Simulation summary

1. amorphous Al₂O₃ film surface with an areal OH density of 7.2/nm², reaction O-H* + HfCpCl3 → O-HfCl3* + CpH (HfCpCl3 = trichloro(cyclopentadienyl)hafnium), lateral cell area: 1.11 nm²: HSE06-D3(BJ)//r2SCAN+rVV10 (remark: not checked against measurements; one patch of a glass that a learned potential made; other bonds change too; the slab has a lower form) reaction energy (from the separated reactants to the adsorbed products) -1.18 eV, reaction energy (from the separated reactants to the separated products) -0.71 eV, desorption energy of the gaseous product 0.47 eV
2. adsorbed layer of Ti atoms on Si/Ti-terminated Ti₅Si₃(0001), simulation cell of 1.44 nm² in the surface plane: RPBE//rev-vdW-DF2 (remark: not checked against measurements; lies above a mixture of thinner and denser layers in rev-vdW-DF2; its magnetic state may differ from rev-vdW-DF2's) mean formation energy per adsorbate (6.9 per nm², against Ti(s)) 0.04 eV, mean formation energy per adsorbate (8.3 per nm², against Ti(s)) 0.08 eV, mean formation energy per adsorbate (9.7 per nm², against Ti(s)) 0.09 eV, mean formation energy per adsorbate (11.1 per nm², against Ti(s)) 0.10 eV
3. H-precovered 4H-SiC(0001) surface with bilayer steps, bare only where the reaction needs open sites, reaction H(g) + CH3* → CH2* + H2(g) (abstraction by a radical) at a surface C atom at a step's edge, neighbouring C capped by H, 2.62 nm² simulation cell: r2SCAN+rVV10 H-H distance at the transition state (a bond that the reaction forms) 0.98 Å, C-H distance at the transition state (a bond that the reaction breaks) 1.31 Å, lower bound on the transition state's imaginary frequency 1288 cm-1
4. fluorinated anatase TiO₂(101) surface bearing 10.3 F per nm², reaction Ti* + 4 F* + 3 Hacac(g) → Ti vacancy + TiF(acac)3(g) + 3 HF(g) at a top Ti atom (originally bonded to 4 O and 2 F), lateral cell area of 1.16 nm²: rev-vdW-DF2//r2SCAN+rVV10 (remark: r2SCAN+rVV10 missed its lab check on which materials etch) overall reaction energy per atom removed 3.84 eV